LiTlTe in P4/nmm; r2SCAN+rVV10, Reuss's bound at 300 K; Reuss-averaged bulk modulus BR at room temperature (r2SCAN+vdW): 25.4 GPa
AcTeBr in P4/nmm; r2SCAN+rVV10, Reuss's bound at 300 K; Reuss-averaged bulk modulus BR at room temperature (r2SCAN+vdW): 51.3 GPa